DFT results

AgCaBr₃ (P3̄m1) / G0W0 from r²SCAN / calculated difference between the direct and fundamental G0W0 band gaps without excitonic effects: 0.00 eV
TaNa₃Te₄ (P4̄3m) / G0W0 from r²SCAN / calculated difference between the direct and fundamental G0W0 band gaps without excitonic effects: 0.20 eV
gallium metaphosphate (Cc) / G0W0 from r²SCAN / calculated difference between the direct and fundamental G0W0 band gaps without excitonic effects: 0.03 eV
lithium calcium germanate (I4̄2m) / G0W0 from r²SCAN / calculated difference between the direct and fundamental G0W0 band gaps without excitonic effects: 0.05 eV
molybdic anhydride (Pm) / G0W0 from r²SCAN / calculated difference between the direct and fundamental G0W0 band gaps without excitonic effects: 1.10 eV
Ga2SeS (P63mc) / G0W0 from r²SCAN / calculated difference between the direct and fundamental G0W0 band gaps without excitonic effects: 0.05 eV
ScHS₂ (Cmc2₁) / G0W0 from r²SCAN / calculated difference between the direct and fundamental G0W0 band gaps without excitonic effects: 0.56 eV
monopotassium sulfate (P2₁/c) / G0W0 from r²SCAN / calculated difference between the direct and fundamental G0W0 band gaps without excitonic effects: 0.00 eV